DFT results

formula & space group & system & theory & remark & result \\
\hline
tetragonal Ga$_{2}$PBi & I-42d & - & SCAN & - & computed VBM–CBM gap 0.00 eV \\
tetragonal ZrTi$_{3}$Au$_{4}$ & P4mm & neutral Ti vacancy (V$_{\mathrm{Ti}}$) (next to 6 Au, 6 Ti and 2 Zr), 32-atom supercell, referenced to the pure elements & BEEF-vdW & doubtful: it includes the strain energy of another functional's geometry & E$_{f}$ 2.23 eV \\
hexagonal Sc$_{3}$CoGa$_{3}$Sn$_{2}$ & P-62m & (10-10) face, film 18.0 angstroms in thickness & r²SCAN-L & doubtful: it includes the strain energy of another functional's geometry & specific surface energy 0.79 J/m² \\
NaHgF3 & R3c & neutral Na-on-Hg antisite, 40-atom cell, from the pure elements & MACE-MPA-0 (machine-learned potential) & - & E$_{f}$ -2.40 eV \\
orthorhombic C$_{2}$N$_{2}$H$_{5}$Cl & Cmc2$_{1}$ & 2D form, 2-layer-thick film & TASK & doubtful & electron affinity χ 2.59 eV \\
monoclinic CuSO$_{3}$ & C2/m & substitutional N impurity at the O site (N$_{\mathrm{O}}$) (2-fold site), site fraction 1/18 & r²SCAN+D3(BJ) & - & substitution energy E$_{sub}$ 3.85 eV \\
orthorhombic Cu$_{2}$Fe$_{2}$Co$_{2}$Sn$_{3}$Ge & Pmm2 & - & r2SCAN & doubtful & ω$_{max}$(Γ) of the simulation cell 286.2 cm^-1; energy relative to the composition-weighted average of CuFeCoGe$_{2}$ and CuFeCoSn$_{2}$ in their Pmma forms 4.616 meV/atom \\
Nb4InC2Se & P-6m2 & - & HSE06 & - & computed VBM–CBM gap 0.00 eV \\